Computed values

With RPBE on r2SCAN geometries, we obtain for one impact of a neutral 50 eV Ar atom on (0001) face of α-quartz SiO₂ bearing 9.7 geminal Si–OH per nm², after 2.8 HCl per nm² were added (incident along the normal, on a line that passes 1.88 Å from Cl 2.1 Å above the top and 0.48 Å from H 0.6 Å above the top, slab at 0 K, at the moment of the greatest force on the projectile) (remark: not checked against measurements; one trajectory, not a mean) a potential energy referenced to the undisturbed surface and a distant projectile of 15.43 eV. With PBEsol on r2SCAN geometries, we obtain for one impact of a neutral 50 eV Ar atom on Mo(110) surface with θ_O = 0.5 ML in threefold hollow sites and (2×1) order (incident along the normal, on a line that passes 0.97 Å from Mo 0.1 Å below the top and 1.70 Å from Mo at the top, slab at 0 K, at the moment of the greatest force on the projectile) (remark: not checked against measurements; one trajectory, not a mean) a potential energy referenced to the undisturbed surface and a distant projectile of 23.14 eV. With RPBE on r2SCAN geometries, we obtain for one impact of a neutral 25 eV Xe atom on Si(100)-(2×1) surface with all dimers doubly occupied by F (one per dimer atom) (impinging along the normal, aimed 0.1 Å from the highest Si, with the line 0.59 Å from an F atom 1.5 Å over the top and 0.10 Å from an Si atom in the top level, surface at 0 K, at maximum projectile force) (remark: not checked against measurements; one trajectory, not a mean) a potential energy referenced to the undisturbed surface and a distant projectile of 4.68 eV. Calculations on one impact of a neutral 15 eV Ar atom on reconstructed adsorbate-free β-Si₃N₄(0001) (incident along the normal, aimed at a point 0.1 Å from the highest Si atom, on a line that passes 0.10 Å from Si 0.6 Å below the top and 1.66 Å from N at the top, slab at 0 K, at the moment of the greatest force on the projectile) with RPBE on r2SCAN geometries (remark: not checked against measurements; one trajectory, not a mean) yield a potential energy referenced to the undisturbed surface and a distant projectile of 9.84 eV. Calculations on one impact of a neutral 50 eV Ar atom on fluorinated monoclinic HfO2(-111), with 18.3 F per nm² (incident at 75° from the normal, on a line that passes 1.62 Å from F 0.6 Å above the top and 1.93 Å from F 1.8 Å above the top, slab at 0 K, at the moment of the greatest force on the projectile) with RPBE on r2SCAN geometries (remark: not checked against measurements; one trajectory, not a mean) yield a potential energy referenced to the undisturbed surface and a distant projectile of 8.48 eV. Calculations on one impact of a neutral 25 eV Ar atom on free h-BN monolayer in vacuum (incident along the normal, aimed at a point 0.1 Å from the middle of the widest gap between the top atoms, on a line that passes 1.35 Å from N at the top and 1.38 Å from B at the top, slab at 0 K, at the moment of the greatest force on the projectile) with DFT (r2SCAN) (remark: not checked against measurements; one trajectory, not a mean) yield a potential energy referenced to the undisturbed surface and a distant projectile of 13.08 eV. Calculations on one impact of a neutral 50 eV Ar atom on TiN(100) surface without adsorbates (incident at 75° from the normal, on a line that passes 1.63 Å from N at the top and 1.45 Å from Ti 0.2 Å below the top, slab at 0 K, at the moment of the greatest force on the projectile) with RPBE on r2SCAN geometries (remark: not checked against measurements; one trajectory, not a mean) yield a potential energy referenced to the undisturbed surface and a distant projectile of 3.94 eV.